PBE0-D3(BJ)/SMD//B3LYP-D4 run on formation of SiH3(NH2) and SiF3(NH2) from SiF3(NHSiH3) and NH3 in aqueous solution, non-ionized species at 1 mol·L⁻¹ in pure water, solvent not modeled explicitly (remark: checked against only a few measurements) finished: ΔG of reaction (25 °C) = 0.8 kJ/mol
DFT-LDA run on wurtzite AlN with Ca on 4.17% of the cation sites and V on 2.08% of the cation sites, stress-free, one quasi-random Al45Ca2VN48 cell, lowest unconstrained path found for polarization reversal in 48 formula units (remark: not checked against measurements) finished: ferroelectric switching barrier = 87.6 meV per formula unit
ωB97M-V//ωB97X-D3(BJ) run on gas-phase dissociative ionization e⁻ + MoO2Cl(OMe) → MoO2(OMe) + Cl⁺ + 2 e⁻ (remark: not checked against measurements) finished: thermodynamic threshold energy at 0 K = 17.19 eV
PBEsol on r2SCAN+rVV10 geometries run on polar orthorhombic Pca2₁ ZrO2 with an O vacancy at the 180° domain wall on (100), with the tetragonal pattern reversed and the polar layers in register, charge +2, defect at (0.25, 0.25, 0.25) of the non-polar parent's cell, 4-fold O site, one defect per 51 Å² of wall (remark: not checked against measurements; uncorrected for its images' field, which can attract the wall) finished: absolute domain-to-domain energy difference of the defect = 0.007 eV
r2SCAN+rVV10//rev-vdW-DF2 run on loss of one H atom from adsorbed CH3CH(CH3)NCH2 to the Ni(111) surface, leaving CH3CH(CH3)NCH* and H* (remark: the same calculation in rev-vdW-DF2 missed its lab check) finished: transition-state energy relative to the adsorbed reactant = 0.16 eV, TS energy vs. gas-phase reactant = -1.51 eV
RPBE//rev-vdW-DF2 run on CH3N adsorbed on Al/Ir-terminated IrAl(110) (remark: the same calculation in rev-vdW-DF2 missed its lab check) finished: formation energy (gas-phase references: CH4, NH3, H2) = 1.54 eV
RPBE//rev-vdW-DF2 run on CH3C/Rh(211), surface cell area 1.07 nm² (remark: the surface itself rearranges; a forced packing, past saturation) finished: mean energy of formation per adsorbate from CH4(g) and H2(g) at 13.1 per nm² = 3.65 eV
HSE06 on r2SCAN+rVV10 geometries run on perovskite-type BaZrO3, (001) epitaxial film at a biaxial misfit strain of -3%, I4/mcm phase (remark: not checked against measurements) finished: calculated bandgap = 4.89 eV
HSE06 hybrid DFT run on near-interface Ga dangling bond backed by three N, Al2SiO5 on GaN(0001), distance from interface 1 0.8 Å, within GaN, (0001) Ga-face in contact with Al2SiO5 (remark: one site in one model; this method failed its lab check on Si and SiC) finished: E(+1/0) − EV, with EV of GaN = 2.92 eV, trap depth below the GaN conduction band edge, +1/0 transition = 0.29 eV, (+1/0) charge transition level above the VBM of amorphous Al2SiO5 = 3.70 eV, trap depth below the conduction band of amorphous Al2SiO5, +1/0 transition = 2.01 eV
r2SCAN+rVV10 run on monoclinic (P21/c) Hf0.25Zr0.75O2 with Ce on 6.25% of the cation sites, stress-free, one quasi-random Zr23Hf7Ce2O64 cell (remark: not checked against measurements) finished: arithmetic mean of the Voigt and Reuss bulk moduli = 163 GPa, VRH shear modulus = 89 GPa
PBE0-D3(BJ)//ωB97X-D3(BJ) run on pre-reaction complex in the gas-phase reaction of HfI4 with cyclo[OSiH2OSiH2OSiH2OSiH2] to give Hf(OSiH2OSiH2OSiH2OSiH2I)I3, singlet; second reactant: a molecular model of a siloxane ring of four Si; surface modeled: silica (remark: not checked against measurements) finished: enthalpy relative to the separated reactants at 298 K = -36.9 kJ/mol
transition-state theory on r2SCAN+rVV10 run on a-Si3N4 with 4.3 NH2/nm² and 4.3 NH/nm², RuO4 adsorbed on a full inhibitor layer of pivalic acid (bound by tBuCOOH + NH2* → C5H9O2* + NH3; 3.4 per nm²), 1.16 nm² supercell (remark: not checked against measurements; its electronic state is in doubt; one patch of a glass that a learned potential made; the slab has a lower form; with estimated vibrations) finished: log10[k_des,mol (s⁻¹)] at 150 °C = 12.6